DFT results

unsupported ultrathin film of rutile-phase TiO<sub>2</sub> (P42/mnm) consisting of 6 cation planes parallel to (110), bare 2×1 supercell of 38 Å² with 1 Hf substituting for Ti, dopants in cation layer 2 from the surface
functional: r²SCAN on r²SCAN+rVV10 geometries
remark: the same calculation in r2SCAN+rVV10 missed its lab check
segregation energy from the film's middle (negative if favorable): -0.042 eV per Hf